{"compound": "h-BN", "system": "B_N-C_N, charge state 0, total spin S = 1/2, near-C1 symmetry, experimental lattice constants", "method": "DFT-HSE06", "net spin on all the B atoms [electrons]": 0.79, "net spin on all the C atoms [electrons]": 0.08, "net spin on all the N atoms [electrons]": 0.14}
{"compound": "layered hexagonal (held flat) AlN with Mg on 8.33% of the cation sites and Zr on 8.33% of the cation sites", "system": "clamped to the wurtzite phase's (0001) plane at -1% biaxial strain, one quasi-random Al40Mg4Zr4N48 cell", "method": "HSE06 on r2SCAN+rVV10 geometries", "remark": "this method missed its lab check", "calculated band gap (counting any defect levels) [eV]": 2.8}
{"compound": "cubic CaF2", "space_group": "Fm-3m", "system": "Cl_i defect, best-case growth conditions for incorporation, μ_Cl = -1.2 eV with the elemental standard state as zero", "method": "r2SCAN with HSE06 band edges", "remark": "a lower state may be missing; not checked against measurements", "formation energy with Fermi level at valence band top (charge +2) [eV]": 1.42}
{"compound": "bare GaAs(110) surface", "system": "surface As atom (bonded to 3 Ga, and to Ru of the adsorbate; 0.1 Å below the adsorbate-free surface's top heavy atom) beside intact adsorbed RuO4, adsorbate coverage of 0.74 per nm²", "method": "r2SCAN ΔSCF on r2SCAN+rVV10 geometries", "remark": "its lab check passed, but had no case like this; partly dissociated, with a bond stretched by over 18%; its calibration, in a metal, may not carry over; a bond of the surface opens", "core-level As 3d5/2 binding energy (from the vacuum level of the adsorbate-free surface, calibrated to one measured line) [eV]": 46.17}
{"compound": "O vacancy near the Al2O3/As-terminated GaAs(001) interface", "system": "5.9 Å into the amorphous Al2O3 from interface 1, the upper As-terminated (001) face of GaAs against Al2O3, total charge +1, reaction: H in the O vacancy → the vacancy + H on a nearby anion", "method": "HISS + transition-state theory with a kT/h prefactor", "remark": "one path at one site in one model; may include a change elsewhere in the stack; not checked against measurements", "log10 of the zero-point-corrected forward rate per second (at 125 °C)": -22.7, "log10 of the zero-point-corrected forward rate per second (at 400 °C)": -7.9}
{"compound": "amorphous In-Ga-Zn-O (In:Ga:Zn = 2:1:3)", "system": "O atom (bonded to 1 In, 1 Ga and 2 Zn; 2.88 Å from the defect) at an O vacancy holding one H (charge -1; as H on metal; the missing O was bonded to 2 In and 1 Ga; nearest metals In at 1.9 Å, Ga at 1.9 Å, In at 2.4 Å, Zn at 2.6 Å and Zn at 3.3 Å)", "method": "DFT-r2SCAN", "remark": "not checked against measurements; a learned potential made the glass; it may ionize in a larger cell; metals trap two of the electrons, and in HSE06 such forms are almost never as stable as charge +1; without the cell's charged background, about 0.2 eV higher per unit of positive charge; with the core hole its sign may differ", "initial-state O 1s binding-energy shift (relative to its element's mean in the defect-free film) [eV]": -0.40, "initial-state O 1s binding-energy shift (relative to the same atom without the defect) [eV]": 0.20}
{"compound": "adsorbed cyclo[CH(SiI)CHCHCHCH] → adsorbed cyclopentadienyl + adsorbed SiI on NiSi(010), Ni/Si-terminated, axes b < a < c", "method": "optB88-vdW//rev-vdW-DF2", "remark": "the same calculation in rev-vdW-DF2 missed its lab check", "activation barrier from the adsorbed reactant [eV]": 0.66}
{"compound": "α-Al2O3", "space_group": "R-3c", "system": "Ge_Al-Hf_Al, charge 0, atom: O with 2 Al at 1.78 to 1.79 Å and 1 Hf at 2.04 Å, 2.0 Å from the defect", "method": "HSE06 ΔSCF on r2SCAN geometries", "remark": "such values missed their lab check", "core-level O 1s binding-energy shift (relative to the perfect crystal) [eV]": -0.95}
{"compound": "monoclinic ZrO2", "space_group": "P21/c", "system": "F on O's site next to Ga on Zr's site, charge +1, spin 1/2, on the O site with 3 Zr at a mean 2.09 Å, about C1 symmetry, nucleus: Ga with 5 O at 1.90 to 2.12 Å, part of the defect, 2.12 Å from the atom with the most spin", "method": "DFT-HSE06", "remark": "a lower, rearranged state exists; the isotropic part lacks core polarization", "isotropic ⁶⁹Ga hyperfine coupling a [MHz]": -52.6, "axial ⁶⁹Ga hyperfine coupling b (A∥ = a + 2b) [MHz]": -0.82}
{"compound": "vitreous ZrSiO4", "system": "one Ne atom", "method": "r2SCAN+rVV10", "remark": "not checked against measurements; a learned potential made the glass", "solution energy at the lowest site (from the free gas, negative if bound, median over 5 cells) [eV]": -0.09, "solution energy at the lowest site with zero-point energy (from the free gas, negative if bound, median over 5 cells) [eV]": -0.07}
{"compound": "ZrN", "space_group": "Fm-3m", "system": "in compression along [110], other stresses relaxed", "method": "DFT-r2SCAN", "remark": "past the first instability in r2SCAN", "true compressive stress (at 30% compressive strain) [GPa]": 158.2}
{"compound": "the reaction RuOF4* + Al* → RuOF3* + AlF* on Ru(0001) precovered with 13.8 Al per nm²", "system": "1.02 nm² cell", "method": "harmonic transition-state theory on rev-vdW-DF2", "remark": "this method missed its lab check on clean surfaces' barriers; an adsorbed state may be short-lived; it may split as it lands; the surface itself rearranges; the barrier may be too high, as the path starts above the reactants' lowest state; the barrier may be too low, as DFT didn't follow the whole path; may be too fast, as any rise to the separated fragments isn't counted", "log10 of the forward rate constant in s⁻¹ (200 °C, per site at unit coverages)": -1.2, "log10 of the forward rate constant in s⁻¹ (300 °C, per site at unit coverages)": 1.3, "log10 of the forward rate constant in s⁻¹ (400 °C, per site at unit coverages)": 3.2}
{"compound": "w-AlN", "system": "Si_Al-Ti_Al, charge 0, spin 1, about C1 symmetry, nucleus: Al with 4 N at 1.83 to 1.90 Å, 3.16 Å from the atom with the most spin", "method": "DD-PBE0 on HSE06 geometries", "remark": "the isotropic part lacks core polarization", "isotropic ²⁷Al hyperfine coupling a [MHz]": 11.3, "axial ²⁷Al hyperfine coupling b (A∥ = a + 2b) [MHz]": 0.84}
{"compound": "dangling bond on an O bonded to a single Ge, near the interface of GeO2 on Ge(110)", "system": "in a-GeO2 1.6 Å from interface 1, Fermi energy at the Ge valence-band edge, against the isolated H2 molecule", "method": "DFT-HSE06", "remark": "one site in one model; the defect moves or rebonds away from this site; a nearby site is lower; a lower state of another sort isn't counted; not checked against measurements", "formation energy from the H-passivated site (charge +1) [eV]": 2.16}
{"compound": "amorphous In-Zn-O with In:Zn = 2:1", "system": "Zn atom (bonded to 4 O; 3.88 Å from the defect) at interstitial H (charge -1; as a hydroxyl; nearest metals In at 2.4 Å, In at 2.7 Å, In at 2.7 Å, In at 3.3 Å and In at 3.4 Å)", "method": "LAK on r2SCAN geometries", "remark": "such values missed their lab check; a learned potential made the glass; it may ionize in a larger cell; metals trap two of the electrons, and in HSE06 such forms are almost never as stable as charge +1", "quadrupole coupling C_Q of ⁶⁷Zn [MHz]": 19.3}
{"compound": "clean p(2×2)-reconstructed Si0.5Ge0.5(100) surface with asymmetric dimers", "system": "O atom (bonded to O, and to Si of the surface) of intact adsorbed O2, adsorbate coverage of 0.82 per nm²", "method": "r2SCAN ΔSCF on r2SCAN+rVV10 geometries", "remark": "not checked against measurements; one random arrangement of the alloy; at best metastable, as a reacted form is lower", "initial-state part of the O 1s shift (relative to O bonded to 2 H in gaseous H2O) [eV]": 1.22}
{"compound": "amorphous In-Ga-Zn oxide (In:Ga:Zn = 2:3:1)", "system": "Ga atom (with a share of the trapped electrons; neighbours O at 1.92, 1.92 and 1.93 Å; nearest metal Zn at 2.54 Å; 1.42 Å from the defect) at an O vacancy with one H 2.5 Å away (charge -1; as H on metal; the missing O was bonded to 2 Ga and 1 Zn; the metals nearest to the vacant site are Ga at 1.4 Å, Zn at 1.6 Å, Ga at 2.9 Å, Ga at 3.4 Å and Zn at 3.4 Å)", "method": "HSE06 on r2SCAN geometries", "remark": "such values missed their lab check; a learned potential made the glass; metals trap two of the electrons, and in HSE06 such forms are almost never as stable as charge +1", "quadrupole coupling C_Q of ⁷¹Ga [MHz]": -30.1, "field-gradient asymmetry η": 0.60}
{"compound": "cubic Rh", "space_group": "Fm-3m", "system": "randomly placed V atoms on Rh sites, defect-to-lattice-site ratio 12.0:100, frozen ions, orientationally averaged", "method": "PBEsol + Kubo-Greenwood", "residual resistivity [μΩ cm]": 29.1, "residual resistivity per defect concentration [μΩ cm per % of sites]": 2.4}
{"compound": "cubic NiSi2", "space_group": "Fm-3m", "system": "added Co atom, kick-out configuration on an Ni site", "method": "PBEsol + defect scattering theory", "remark": "not checked against measurements; the real crystal may never be dilute in its defects; less reliable, as a host atom has left its site", "residual resistivity in the dilute limit [μΩ cm per at.%]": 11.3}
{"compound": "Si2H6 adsorbed on Si-terminated tetragonal MoSi2(112) precovered with 4.8 Cl per nm²", "system": "1.24 nm² cell", "method": "r2SCAN+rVV10//rev-vdW-DF2", "remark": "the same calculation in rev-vdW-DF2 missed its lab check on clean surfaces", "adsorption energy (negative if bound) [eV]": -0.33, "change in adsorption energy from the clean surface (positive if weaker) [eV]": 0.05}
{"compound": "amorphous In-Ga-Zn-O (In:Ga:Zn = 3:2:1)", "system": "O atom (bonded to 1 In, 2 Ga and 1 Zn; 3.14 Å from the defect) at an O vacancy with one H 2.3 Å away (charge -1; as H on metal; the missing O was bonded to 2 In and 2 Ga; the metals nearest to the vacant site are In at 1.8 Å, Ga at 2.2 Å, In at 2.4 Å, Ga at 2.4 Å and In at 2.8 Å)", "method": "DFT-r2SCAN", "remark": "such values missed their lab check; a learned potential made the glass; metals trap two of the electrons, and in HSE06 such forms are almost never as stable as charge +1", "quadrupole coupling C_Q of ¹⁷O [MHz]": 3.18, "field-gradient asymmetry η": 0.05}
{"compound": "hydroxylated m-HfO2(-111) (2.3 terminal OH nm⁻², 2.3 bridging OH nm⁻²)", "system": "reaction W(CO)6 → W(CO)5* + CO (neutral ligand's displacement), surface cell area 1.31 nm²", "method": "transition-state theory on ωB97M-V//r2SCAN+rVV10", "remark": "not checked against measurements; a more strongly bound state lies off this path; the barrier may be largely the molecule's release from another site", "log10 of the rate constant of crossing the barrier in s⁻¹ (from the adsorbed state, 100 °C)": -7.1, "log10 of the rate constant of crossing the barrier in s⁻¹ (from the adsorbed state, 200 °C)": -2.9, "log10 of the rate constant of crossing the barrier in s⁻¹ (from the adsorbed state, 300 °C)": -0.2, "log10 of the rate constant of crossing the barrier in s⁻¹ (from the adsorbed state, 400 °C)": 1.8}
{"compound": "rhombohedral GaInO4Zn", "space_group": "R3m", "system": "Gd_In defect, 1 × 10²⁰ neutral defects per cm³, ordered configuration, averaged over crystal directions", "method": "PBEsol (partly with r2SCAN force constants) + T-matrix and Boltzmann transport", "remark": "the same calculation in r2SCAN missed its lab check; the real, disordered material conducts heat much less well", "lattice thermal conductivity at 300 K (free paths limited by boundaries to 20 nm) [W/(m K)]": 5.10, "lattice thermal conductivity at 300 K (free paths limited by boundaries to 100 nm) [W/(m K)]": 8.83, "lattice thermal conductivity at 300 K (free paths limited by boundaries to 1000 nm) [W/(m K)]": 14.7}
{"compound": "GaSb", "space_group": "F-43m", "system": "Te on Sb's site at the Ga core of the 30° Shockley partial, Burgers vector 1/6⟨112⟩, line along ⟨110⟩, glide plane (111), core structure: glide set, with its core atoms paired along the line, one defect per 17.3 Å of line", "method": "HSE06 on r2SCAN geometries", "remark": "the same calculation in r2SCAN missed its lab check in Si; includes the potential of a charged line, which depends on the cell; an electronic state is unsure", "binding energy to the dislocation (positive if they attract, Fermi level 0.1 eV above the valence band) [eV]": 0.30, "binding energy to the dislocation (positive if they attract, Fermi level 0.69 eV above the valence band) [eV]": 0.30}